DFT results

| compound | case | theory | valence band maximum below the vacuum level [eV] |
|---|---|---|---|
| SnBiSbTe4 | sheet, +1.5% biaxial strain in its plane | PBE0@PBE | 5.69 |
| CuTe2Cl | sheet, +1.2% biaxial strain in its plane | HSE06+D3(BJ) | 5.92 |
| ZrSn3S8 | sheet, -2.4% biaxial strain in its plane | PBEsol | 6.38 |
| NbTaSe₂S₂I₄ | nanosheet, +3% in-plane uniaxial strain perpendicular to the shortest lattice vector | LDA | 5.31 |
| MoWSe₄ | nanosheet, biaxially strained in plane by +2.4% | PBEsol | 5.37 |
| WSe₂ | nanosheet, biaxially strained in plane by +2% | PBEsol | 5.24 |
| Hf₃S₅Se | nanosheet, biaxially strained in plane by +1.5% | r2SCAN | 6.70 |
| HfZrSe4 | sheet, +2.4% biaxial strain in its plane | r2SCAN | 6.06 |